Calculated properties

formula  system  method  effective coordination number around F  mean F bond length [angstrom]
monoclinic (P21/c) ZrO2 with N on 1.56% of the anion sites and F on 1.56% of the anion sites  no external stress, supercell composition Zr32O62NF  r²SCAN+rVV10  2.9  2.223
tetragonal (P42/nmc) HfO2 with Sc on 6.25% of the cation sites and F on 3.12% of the anion sites  stress-free, one quasi-random Hf30Sc2O62F2 cell  r²SCAN+rVV10  2.3  2.142
ZrO2:(Sc,F) in the polar Pca2₁ phase, 12.5% cation-site Sc and 6.25% anion-site F  zero pressure, one Zr28Sc4O60F4 SQS  r²SCAN+rVV10  2.9  2.225
Al,F-codoped monoclinic HfO2 (P21/c) with Al on 12.5% of cation sites and F on 6.25% of anion sites  zero pressure, one Hf28Al4O60F4 SQS  r²SCAN+rVV10  2.1  2.083